SrMgSbCl in R-3m, face: (1 1 0)
functional: a search for surface states (r2SCAN+rVV10)
theoretical total extent of surface states into the band gap: 0.00 eV
theoretical in-gap extent of occupied surface states above the bulk VBM: 0.00 eV
theoretical extent of unoccupied surface states into the band gap: 0.00 eV